{"formula": "monoclinic Ti3MoSi3Ge", "sg": "Pm", "case": "(001) biaxial strain, ε = -1%", "xc": "DFT-PBEsol", "density of states within about 0.2 eV of the Fermi energy [states/eV per atom]": 0.578, "strain energy per atom [meV per atom]": 1.922, "average in-plane stress (tensile positive) [GPa]": -1.734}
{"formula": "tetragonal ordered Sn0.5Ge0.5O2", "sg": "I41md", "xc": "DFT-PBEsol", "formation energy [eV atom⁻¹]": -1.7}
{"formula": "Mg11La5Co6", "sg": "Cmmm", "xc": "DFT-PBE", "lattice parameter a [Å]": 14.40, "cell length b [Å]": 15.05, "unit cell dimension c [Å]": 4.483}
{"formula": "VSnSe4", "case": "two-dimensional crystal", "xc": "optB86b-vdW", "density of states within about 0.2 eV of the Fermi energy [states/eV per atom]": 0.504, "spin polarization around the Fermi energy [%]": 59.11, "largest atomic spin magnetic moment [μ_B]": 0.950}